Calculated properties

| Crystal | Symmetry | System | Method | Remark | Result |
|---|---|---|---|---|---|
| tetragonal P4mm PbZr0.5Ti0.5O3(001) ferroelectric capacitor with Ag(001) electrodes under short-circuit boundary conditions | - | 16 cation planes thick, ending in (Zr,Ti)O2 below and PbO above, ordered alloy, fcc Ag strained to fit the film, single domain, polarized toward the top interface | PBEsol on r2SCAN+rVV10 geometries | not checked against measurements; sensitive to the k-mesh | normal component of the electric field within the film (negative if directed against the polarisation) -2.1 MV/cm |
| dissociation of adsorbed Ni(CH2CHCH2)2 into Ni(CH2CHCH2)(CH2CCH2)* and H* on Si-terminated NiSi2(111) bearing 5.2 CH2CHCH2 per nm² | - | cell cross-section 1.15 nm^2 | harmonic transition-state theory on RPBE//rev-vdW-DF2 | the surface itself rearranges; it may split as it lands; the layer has a lower arrangement that the search missed; the search may have missed a lower arrangement of the layer; may be too fast, as any rise to the separated fragments isn't counted; the reactant is unbound in this method, so this means little | log10 k_fwd (s⁻¹) at 200 °C -27.3; log10 k_fwd (s⁻¹) at 300 °C -20.6; log10 k_fwd (s⁻¹) at 400 °C -15.9 |
| zinc-blende boron arsenide | - | V_B-As_B, most stable configuration of each charge state | r²SCAN | not checked against measurements | trace of the relaxation volume tensor for q = -1, E_F at the VBM 12.9 Å³; relaxation volume for q = -1, E_F at the CBM 14.1 Å³; lowest (most negative or least positive) strain derivative of the formation energy among defect orientations, (001) biaxial tension, charge state -1, Fermi level at the valence band maximum -182 meV/%; (dE_f/dε_∥)_max over orientations, (001) biaxial strain, tension positive, q = -1, E_F = E_VBM -160 meV/%; minimum ∂E_form/∂ε over orientations, uniaxial tension along [110] with lateral relaxation, charge state -1, Fermi level at E_v -117 meV/%; max ∂E_form/∂ε for [110] uniaxial stress, tension positive, maximum taken over orientations, charge state q = -1, ε_F = VBM -62 meV/% |
| amorphous Ga-Zn oxide (Ga:Zn = 1:1) | - | O atom (bonded to 2 Ga and 1 Zn; 2.90 Å from the defect) at an O vacancy (charge +2; the missing O was bonded to 2 Ga and 1 Zn; nearest metals Zn at 2.0 Å, Ga at 2.2 Å, Ga at 2.9 Å, Zn at 3.3 Å and Ga at 3.5 Å) | LAK on r2SCAN geometries | such values missed their lab check; a learned potential made the glass | ¹⁷O NMR quadrupolar coupling parameter C_Q 4.82 MHz |
| Ga migration along the Σ5 (310)[001] symmetric tilt grain boundary in fcc Cu | - | - | r²SCAN | this method missed its lab check | E(substitutional Ga) − E(most stable Ga state there) 0.00 eV; excess energy of the Ga_Cu–V_Cu defect complex over the most favorable Ga state there 0.58 eV; ΔE_int for Ga (interstitial or interstitialcy, relative to the most stable Ga state there) 0.31 eV |
| magnesium oxide | Fm-3m | N_O-N_O, charge +2, spin 1, about D2h symmetry, nucleus: Mg with 4 O at 1.91 to 2.17 Å and 2 N at 2.01 to 2.03 Å, 2.01 Å from the atom with the most spin, mean of 2 alike | DD-PBE0 on HSE06 geometries | the isotropic part lacks core polarization | isotropic hyperfine constant a(²⁵Mg) 3.77 MHz; ²⁵Mg axial hyperfine parameter b (A∥ = a + 2b) -0.51 MHz |
| cobalt disilicide | Fm-3m | fluorite, sheared on the (111) plane in the [1-10] direction, all other stresses relaxed to zero | r²SCAN | - | minimum phonon frequency over q-points commensurate with a small supercell at a shear strain of 7% (excluding acoustic modes at Γ, imaginary given as negative) 2.64 THz; minimum phonon frequency over q-points commensurate with a small supercell at a shear strain of 10.5% (excluding acoustic modes at Γ, imaginary given as negative) 0.89 THz |
| sinoite (disilicon dinitride oxide) | - | Ge_Si center, N↑ − N↓ equivalent to 1 μB at q = -1 and 0 μB at q = -2 | r²SCAN | one charge is never the lowest (negative U); it has rearranged away from the named sites; the same atoms are lower as another defect; one vibration describes it poorly; such values missed their lab check | S (q = -1, from the q = -2 geometry) 63; ħΩ (charge -1, -1/-2 configuration coordinate) 32 meV; S (q = -2, from the q = -1 geometry) 68; ħΩ (charge -2, -1/-2 configuration coordinate) 26 meV; photoluminescence linewidth at 0 K for recombination of a valence-band hole with the defect in charge state -2 0.48 eV |
| reaction of HF2⁻ with SiF3-C6H5 in water that breaks the Si-C bond (cluster model of an as-made or post-plasma low-k film) | - | 3 additional explicit H₂O, etchant at 1 mol L⁻¹, associative reaction path | B3LYP-D4/C-PCM | this method missed its lab check | Gibbs free energy increase at 25 °C between the two points that define the ωB97M-V barrier 91.3 kJ mol⁻¹ |
| bare (111)-oriented palladium surface | - | surface Pd atom (bonded to 9 Pd, and to C of the adsorbate; 0.2 Å above the adsorbate-free surface's top heavy atom; one of 5 alike) beside reacted Mo(CO)6 (split into C5MoO5 (on Pd) and CO (on Pd)), adsorbed at an areal density of 0.95/nm² | RPBE ΔSCF on r2SCAN+rVV10 geometries | its lab check passed, but had no case like this; other products may be lower | Pd 3d5/2 core-level binding energy relative to E_F (calibrated against one experimental peak) 335.57 eV; Pd 3d5/2 binding energy shift relative to the substrate peak 0.49 eV |
| layered hexagonal phase of ZnS with a cadmium cation fraction of 50%, constrained to stay flat | - | 0 GPa, Zn24Cd24S48 quasirandom supercell, single configuration | LDA | not checked against measurements | energy above the wurtzite phase 271.1 meV per formula unit |
| beta-gallium oxide | C2/m | Sr_Ga center, Ga site type: 6 × O at mean 2.00 Å, spin polarization 2 μB at q = +1 and 1 μB at q = 0, metastable minimum used for q = 0 | HISS | the same atoms are lower as another defect; the host also self-traps holes; such barriers missed their lab check, and real ones can be far lower | classical barrier for hole capture at charge state 0 (configuration-coordinate diagram) 0.00 eV; Marcus activation energy for hole capture by the defect in charge state 0 0.01 eV |
| iridium oxide | P42/mnm | interstitial S diffusion, kick-out ground state S_O, highest-energy saddle point along [001], nearest neighbours of S: 3 O, 2 Ir | r²SCAN | - | closest S-O contact 1.83 Å; closest S-Ir contact 2.29 Å; distance from S to the nearest ideal O lattice site 1.37 Å; jump length λ of the sulfur atom 0.99 Å |
| gas-phase EI fragmentation BCl2(NC4H8) + e⁻ → [BCl(NC4H8)]⁺ + Cl + 2e⁻ | - | ligand: pyrrolidino | ωB97M-V//ωB97X-D3(BJ) | not checked against measurements | thermochemical threshold at 0 K 11.39 eV |
| unsupported 3-cation-layer (111) slab cleaved from ferroelectric o-Hf0.5Zr0.5O2 (Pca21) | - | c-axis polarization, plane-by-plane Hf/Zr alternation, top and bottom each with 4 × (2 F in place of one O) per 45 Å² cell | HSE06 on r2SCAN+rVV10 geometries | not checked against measurements; it may have no barrier to the lower form; only metastable; the k-mesh can miss a band edge | electron affinity (EA) on the face with negative polarisation charge 5.00 eV |
| cobalt | Fm-3m | pair of substitutional manganese (replacing cobalt) and interstitial oxygen atoms, 108-site supercell, 3.09 Å separation, 3 shared host neighbours, O coordinated by 6 Co, parallel moments | RPBE on rescaled r2SCAN geometries | not checked against measurements | E_b (positive if bound) -0.014 eV |
| amorphous In-Ga-Zn oxide (In:Ga:Zn = 2:1:3) | - | O atom (bonded to 1 In and 3 Zn; 2.57 Å from the defect) at interstitial H (charge -1; as H on metal; nearest metals Zn at 1.7 Å, Ga at 1.8 Å, In at 2.6 Å, Ga at 3.0 Å and Zn at 3.0 Å) | HSE06 on r2SCAN geometries | such values missed their lab check; a learned potential made the glass; usually not the lowest form at this charge | ¹⁷O NMR quadrupolar coupling parameter C_Q 3.19 MHz |
| Ga vacancy near the interface of SiO2 on the polar faces of Al0.25Ga0.75N | - | 5.8 Å from interface 1 toward the Al0.25Ga0.75N bulk, metal-polar (0001) Al0.25Ga0.75N/SiO2 boundary, bonds to 4 N | r²SCAN | one site in one model; a metastable level in HSE06; the defect moves or rebonds away from this site; an unsure charge correction; a broken-symmetry spin state; the same calculation in HSE06 missed its lab check | thermodynamic charge transition level ε(+3/0) referenced to the Al0.25Ga0.75N valence band maximum 0.35 eV |
| INT2 for Hf–O cleavage by H3PO4 in the HfO2 cluster model Hf(OH)3-OHf(OH)3 in aqueous solution | - | 2 further explicit waters, etchant at 1 mol/L, a path on which the metal first binds the new group; at this point: with the bond whole and a new group other than water on the metal | B3LYP-D4/C-PCM | - | Hf–O_LG distance (LG: leaving group) 1.991 Å |
| V_O–2H complex near the interface of a-ZrO2 on a-SiO2 | - | 1.2 Å into the a-ZrO2 from interface 1 | HSE06 | one site in one model; the passivant doesn't stay bonded at the defect; the defect moves or rebonds away from this site; a nearby site is lower; a lower state of another sort isn't counted; this method missed its lab check | (+4/+2) charge transition level above the a-ZrO2 VBM 3.03 eV |
| amorphous In-Ga-O with In:Ga = 1:2 | - | In atom (bonded to 6 O; 3.26 Å from the defect) at interstitial H (charge -1; as a hydroxyl; nearest metals Ga at 2.5 Å, Ga at 2.6 Å, In at 2.7 Å, In at 3.2 Å and Ga at 3.2 Å) | HSE06 on r2SCAN geometries | such values missed their lab check, which had only other elements; a learned potential made the glass; metals trap two of the electrons, and in HSE06 such forms are almost never as stable as charge +1 | quadrupole coupling constant C_Q of ¹¹⁵In -107 MHz |
| zinc-blende silicon carbide | - | Cr_Si center, 3C polytype, charge +1, spin 1/2, about D2d symmetry, nucleus: Cr with 4 C at 1.89 to 1.90 Å, part of the defect and with the most spin | r2SCAN on HSE06 geometries | not checked against measurements | ⁵³Cr quadrupole coupling constant -22.6 MHz |
| Si2Cl6 on iPr-amd-precovered Co/Si-terminated CoSi(100) (1.3 iPr-amd/nm²) | - | 1.56 nm² cell, iPr-amd: N,N'-diisopropylacetamidinate | optB88-vdW//rev-vdW-DF2 | the same calculation in rev-vdW-DF2 missed its lab check on clean surfaces; an adsorbed state may be short-lived; the clean surface's cell may differ in width | adsorption energy relative to that on the clean surface (positive = destabilized) 0.22 eV |
| AlSb | F-43m | interstitial H, charge +1, no free-carrier scattering | PBEsol (partly with r2SCAN force constants) + T-matrix and Boltzmann transport | the same calculation in r2SCAN missed its lab check on dopants that give free carriers; the defect's scattering is probably a little low; rough, as an atom is too loosely held to be harmonic | lattice contribution to the thermal conductivity at 300 K with 1 × 10¹⁷ defects per cm³ 40.7 W/(m K); lattice thermal conductivity at 300 K for a defect concentration of 1 × 10¹⁸ cm⁻³ 40.2 W/(m K); κ_lat(300 K) at a defect concentration of 1×10¹⁹ cm⁻³ 36.5 W/(m K); κ_L at 300 K with 1 × 10²⁰ defects/cm³ 23.9 W/(m K); lattice thermal conductivity κ_L (300 K, 1e21 defects/cm³) 10.1 W/(m K) |
| silicon | Fd-3m | Ir_Si at the 90° Shockley partial, Burgers vector 1/6⟨112⟩, line along ⟨110⟩, glide plane (111), core structure: glide set, with the double-period reconstruction, one defect per 15.4 Å of line | r²SCAN | this method missed its lab check | defect–dislocation binding energy at E_F = E_V + 0.07 eV, positive for attraction 0.10 eV; defect–dislocation binding energy at E_F = E_V + 0.59 eV, positive for attraction 0.93 eV |
| iPrOH adsorbed on bare monoclinic HfO2(001) | - | coverage 0.95 per nm², reacted: split into C3H7O (on Hf) and H (on O), 1 O-H bond opened | RPBE-D3//r2SCAN+rVV10 | the surface is metastable, as it has a lower form; other products may be lower | energy of reactive adsorption from the gas phase, negative for exothermic adsorption -2.43 eV |
| Ru(0001) with 1 ML of H in fcc sites | - | C atom (bonded to N and 3 C; one of 2 alike) of intact adsorbed SiH2(NHtBu)2, adsorbed at an areal density of 0.63/nm² | PBEsol ΔSCF on r2SCAN+rVV10 geometries | its lab check passed, but had no case like this; at best metastable, as a reacted form is lower; a charge-transfer final state, so the main line may lie higher | C 1s core-level binding energy relative to E_F (calibrated against one experimental peak) 286.08 eV |
| layered hexagonal phase of AlN with an yttrium cation fraction of 8.33%, constrained to stay flat | - | epitaxial constraint: wurtzite-phase (0001), biaxial strain +2%, single quasirandom configuration, Al44Y4N48 | r2SCAN+rVV10 | not checked against measurements | a-axis lattice constant 3.230 Å; unit-cell dimension along the c axis 4.407 Å |
| cadmium selenide | P63mc | wurtzite, uniaxial tension along [2-1-10], all other stress components relaxed | RPBE | not checked against measurements | nominal tensile strain at the stress maximum 25 % |
| bilayer of WSiGeN4 (N-Ge-N-W-N-Si-N from the bottom) on WSiGeN4 (N-Si-N-W-N-Ge-N from the bottom) in AbBcBbA AbBcBbA stacking | - | stacking notation starts at the bottom, capitals mark anions | optB86b-vdW | not checked against measurements | ΔE relative to AbBcBbA BcCaCcB stacking 62.19 meV per unit cell; distance from the top atomic plane of the lower layer to the bottom atomic plane of the upper layer 3.387 Å |
| α-quartz SiO2(10-10) with 7.6 vicinal silanols per 100 Å² | - | etch step (*O)3SiF + HCl(g) → (*O)2SiClF + *OH (HCl breaking the Si-O back bond), supercell cross-section 1.31 nm² | r2SCAN+rVV10 | so low a frequency is only rough | lower bound for the imaginary wavenumber at the transition state 156 cm^-1 |
| H in place of one Al atom 5.4 Å below the Al-terminated Al3Ti(110) surface | - | H sits at the side of the vacancy, whose formation is included | rev-vdW-DF2 | this method missed its lab check on pure metals | substitutional energy of H in place of Al (H from ½ H2 gas, Al to bulk Al) 2.10 eV |